Simulation summary

According to ωB97M-V//r2SCAN+rVV10, a neutral C atom on Si's site in Si(001) surface with a 2×1 surface unit cell and H termination (surface cell area 2.36 nm²) (remark: r2SCAN+rVV10 missed its lab check) has a segregation energy from the ninth atomic layer to the top atomic layer (negative if favourable) of -0.87 eV, a segregation energy from the ninth atomic layer to the second atomic layer (negative if favourable) of -0.48 eV, a segregation energy from the ninth atomic layer to the third atomic layer (between the dimer rows) (negative if favourable) of 0.47 eV, a segregation energy from the ninth atomic layer to the third atomic layer (under a dimer row) (negative if favourable) of -0.62 eV, a segregation energy from the ninth atomic layer to the fourth atomic layer (between the dimer rows) (negative if favourable) of 0.30 eV and a segregation energy from the ninth atomic layer to the fourth atomic layer (under a dimer row) (negative if favourable) of -0.47 eV.
At the HSE06-D3(BJ)//r2SCAN+rVV10 level, a neutral Ge atom on Si's site in hydrogen-passivated silicon (001) 2×1 surface at +1.5% strain parallel to the surface (surface cell area 2.44 nm²) (remark: r2SCAN+rVV10 missed its lab check) shows a segregation energy from the ninth atomic layer to the top atomic layer (negative if favourable) of 0.09 eV, a segregation energy from the ninth atomic layer to the second atomic layer (negative if favourable) of -0.02 eV, a segregation energy from the ninth atomic layer to the third atomic layer (between the dimer rows) (negative if favourable) of -0.04 eV, a segregation energy from the ninth atomic layer to the third atomic layer (under a dimer row) (negative if favourable) of 0.04 eV, a segregation energy from the ninth atomic layer to the fourth atomic layer (between the dimer rows) (negative if favourable) of -0.04 eV and a segregation energy from the ninth atomic layer to the fourth atomic layer (under a dimer row) (negative if favourable) of 0.04 eV.